Simulation summary

[HSE06 on r2SCAN geometries] amorphous indium gallium zinc oxide with an atomic ratio of In:Ga:Zn = 4:1:1, O atom (bonded to 2 In and 2 Ga at 1.93 to 2.18 Å), non-defective cell, melt-quench realization 3 (remark: such values missed their lab check; a learned potential made the glass): quadrupole coupling C_Q of ¹⁷O = -3.50 MHz
[rev-vdW-DF2] RuF(ads) + H(ads) → Ru(ads) + HF(ads) on Al-terminated RuAl(100) (remark: this method missed its lab check; an earlier saddle may be higher): activation barrier from the separately adsorbed reactants = 1.29 eV
[r2SCAN+rVV10] β-ZrF4(100) with one extra ZrF4 unit, reaction Zr* + F* + Al(CH3)3(g) → Zr(CH3)* + AlF(CH3)2(g) at the added Zr atom (originally bonded to 6 F), 1.54 nm² surface cell (remark: not checked against measurements): reaction energy of the ligand's uptake = 0.24 eV
[detailed balance with unit sticking on optB88-vdW//rev-vdW-DF2] SiH2F2 adsorbed on the Si-terminated (10-11) surface of hexagonal MoSi2 (remark: the same calculation in rev-vdW-DF2 missed its lab check on binding energies): log10 of the desorption rate constant in s⁻¹ (200 °C) = 12.2, log10 of the desorption rate constant in s⁻¹ (300 °C) = 12.6, log10 of the desorption rate constant in s⁻¹ (400 °C) = 12.8
[ωB97M-V//ωB97X-D3(BJ)] the gas-phase dissociative ionization e⁻ + Si(O)Me → SiMe⁺ + O + 2 e⁻ (remark: not checked against measurements): thermochemical threshold energy at 0 K = 12.87 eV
[optB86b-vdW on r2SCAN geometries] molybdenum monocarbide [No. 187], aluminum diffusion by exchange with a vacancy, Mo-site substitutional–vacancy pair, vacancy also on the Mo site (remark: not checked against measurements): solute-vacancy binding energy (positive if they attract) = 0.43 eV
[transition-state theory on rev-vdW-DF2//r2SCAN+rVV10] SiOCH, modeled as methylated amorphous SiO2 with 2.8 Si-CH3 and 1.4 OH per nm², reaction hexyne → C6H10(CH3)* (in which the surface's Si-C bond parts, with what it took from the surface in brackets; hexyne = 3-hexyne), surface cell area 1.45 nm², p = 10 Pa (remark: this method missed its lab check on sticking probabilities; one patch of a glass that a learned potential made; the slab may have a lower form; with estimated vibrations): log10 of the net rate per site in s⁻¹, ignoring competing reactions (150 °C) = -34.1, log10 of the net rate per site in s⁻¹, ignoring competing reactions (250 °C) = -27.8, log10 of the net rate per site in s⁻¹, ignoring competing reactions (350 °C) = -23.5, log10 of the net rate per site in s⁻¹, ignoring competing reactions (450 °C) = -20.3
[transition-state theory on HSE06-D3(BJ)//r2SCAN+rVV10] amorphous Al2O3 with 7.2 OH per nm², reaction Mo(CO)6 → Mo(CO)5* + CO at a full inhibitor layer of butanoic acid (bound by nPrCOOH + OH* → C4H7O2* + H2O; 4.5 per nm²), 1.11 nm² cell, gas at 10 Pa (remark: not checked against measurements; a surface atom is drawn up, over an unknown barrier; from a constrained structure, not a true saddle; one patch of a glass that a learned potential made; the slab has a lower form; with estimated vibrations): log10 of the rate constant of the reaction from the adsorbed state in s⁻¹ (250 °C) = -40.0
[HSE06 on r2SCAN geometries] amorphous indium gallium zinc oxide with an atomic ratio of In:Ga:Zn = 3:1:1, O atom (bonded to 3 In and 1 Zn; 3.51 Å from the defect) at interstitial H (charge +1; as a hydroxyl; nearest metals In at 2.4 Å, In at 2.5 Å, In at 2.6 Å, Ga at 3.1 Å and In at 3.1 Å) (remark: such values missed their lab check; a learned potential made the glass): quadrupole coupling C_Q of ¹⁷O = 3.76 MHz
[LAK on r2SCAN geometries] amorphous InGaZnO4 with a low mass density of 4.75 g cm⁻³, Zn atom (bonded to 4 O at 1.89 to 2.08 Å), non-defective cell, melt-quench realization 7 (remark: such values missed their lab check; a learned potential made the glass): quadrupole coupling C_Q of ⁶⁷Zn = 24.5 MHz
[rev-vdW-DF2] elementary step AlI2* + * → AlI* + I* on θ-CuAl2(001) with Al termination (remark: this method missed its lab check): activation barrier from the adsorbed reactant = 0.27 eV
[RPBE] silicon adatom on a (101)-oriented, Si/Zr-terminated surface of CuAl2-structure Zr2Si, bulk-terminated, minimum-surface-energy termination (remark: not checked against measurements; this ideal face wouldn't be stable in equilibrium): effective formation energy (against the bulk, stoichiometric crystal at 300 °C) = -0.89 eV